Computed values

[optPBE-vdW] monoclinic BeAlSiP3 (space group #9): volume per atom = 18 Å³ per atom
[AM05] chalcopyrite MgSiP2 (space group I-42d), -1% uniaxial strain along [110]: strain energy E_s = 0.474 meV per atom, uniaxial stress (tension positive) = -0.724 GPa
[HSE] cubic Ce3GaO (space group #221): electronic DOS in a window of about ±0.4 eV centered on the Fermi energy = 0.526 states/eV per atom, DOS spin polarization near E_F = 10.92 %, largest single-site spin moment (m_max) = 0.954 μB
[GGA-PBEsol] tetragonal In4PAsSb2 (space group #121): shear modulus (VRH average) = 23.65 GPa, modulus of elasticity (Hill average) = 61.35 GPa, elastic stiffness constant C11 = 71.62 GPa, elastic stiffness constant C12 = 39.83 GPa, elastic stiffness constant C13 = 39.68 GPa, elastic stiffness constant C33 = 71.95 GPa
[r2SCAN+rVV10] tetragonal Cd4S2SeTe (space group #121): volume per atom = 28 Å³ per atom
[r²SCAN] orthorhombic Ca3PdAs4 (space group #71): volume per atom = 24 Å³ per atom
[optPBE-vdW] tetragonal Ni2AuCu3 (space group #123) (remark: without LO-TO splitting): highest-frequency Γ mode without LO–TO splitting = 239 1/cm
[vdW-DF3-opt2] cubic Mg3CdS4 (space group #215): volume per atom = 23 Å³ per atom
[WC] triclinic CsGeSe3 (space group #2), at the lattice parameters of CsSnSe3: calculated band gap = 1.0 eV
[r²SCAN] tetragonal HfS (space group #109) (remark: without LO-TO splitting): highest-frequency Γ mode without LO–TO splitting = 361 1/cm
[r²SCAN] monoclinic CdAl2Te2Se2 (space group #5): lowest zone-center optical phonon frequency (negative if imaginary) = 53.73 1/cm
[PBEsol+DMFT] tetragonal Fe2Pd5Pt (space group #139): max. long-lived d moment (PM state) = 2.982 μB, largest instantaneous d-shell magnetic moment = 3.095 μB
[r²SCAN] Z-phase NbCrN, +2% axial strain in the [001] direction: average strain perpendicular to the loading direction = -0.321 %
[GGA-PBEsol] monoclinic CuCdAlS3 (space group #8) (remark: without LO-TO splitting): highest-frequency Γ mode without LO–TO splitting = 463 1/cm
[GGA-PBEsol] cubic La2PdCu (space group #225) (remark: without LO-TO splitting): highest-frequency Γ mode without LO–TO splitting = 106 1/cm
[r2SCAN+D3(BJ)] TaS2 (space group R-3m), +4.5% shear strain between [11-20] and [1-100]: lowest zone-center optical phonon frequency (negative if imaginary) = 221.8 1/cm
[r²SCAN] InGa4N5 (space group I-4): average electron effective mass = 0.14 m₀
[MS-PBEl] orthorhombic Mg5Y (space group #65), under +2.4% shear between [001] and [100]: calculated band gap = 0.0 eV
[mBEEF] monoclinic CdIn2SiAsP3 (space group #8) (remark: doubtful: it includes the strain energy of another functional's geometry): formation enthalpy = -0.3 eV atom⁻¹
[r²SCAN] V4GaPb (space group P4/mmm): theoretical density = 8.791 g/cm³, mean nearest-neighbor separation = 2.611 Å, cell length a = 3.216 Å, unit-cell parameter c = 8.779 Å, mean bond length between the Pb site and its 10 nearest neighbours = 2.888 Å
[PET-OMAD-S (machine-learned potential)] InGa3Al2N6 (space group Cm): volume per atom = 12 Å³ per atom
[GGA-PBEsol] rhombohedral Sn4S7Se (space group #160): formation enthalpy = -0.4 eV atom⁻¹
[r²SCAN] rhombohedral Y2N (space group #166): volume per atom = 21 Å³ per atom
[HSE] orthorhombic SrIrIn2 (space group #63): electronic DOS in a window of about ±0.4 eV centered on the Fermi energy = 0.424 states/eV per atom
[LDA] Na2HgTe2 (space group I4/mmm): formation enthalpy = -0.5 eV atom⁻¹
[r²SCAN] triclinic Ta4HfNb3C4 (space group #1): formation enthalpy = -0.7 eV atom⁻¹
[GGA-PBEsol] orthorhombic Sc3In2GaN6 (space group #38): volume per atom = 11 Å³ per atom
[GGA-PBEsol] TiNb6Ga (space group Amm2): Debye characteristic temperature from elastic data = 286.7 K
[GGA-PBEsol] rhombohedral AcGaF6 (space group #166), 8 GPa: volume per atom = 12 Å³ per atom
[HSE] Nb2PdSi2 (space group Immm), -0.75% uniaxial strain along [100]: volume per atom = 15 Å³ per atom
[rMS-RPBEl] cubic MnGa4 (space group #229), 4 GPa: total magnetic moment per atom = 0.0 μ_B/atom
[MACE-MPA-0+D3(BJ) (machine-learned potential)] rhombohedral SrCa2TeO6 (space group #148): lowest zone-center optical phonon frequency (negative if imaginary) = 139.6 1/cm